DFT results

Within HISS, oxygen vacancy (V_O) close to the interface between amorphous HfO2 and amorphous In2O3 (z = 1.0 Å into a-HfO2 (z = 0 at interface 1), bonding neighbors: 3 Hf, 1 In) (remark: one site in one model; one charge is only metastable; not converged with the cell's size; the same calculation in HSE06 missed its lab check) is found to have a transition level above valence band of amorphous In2O3 (+1/0) of 3.52 eV.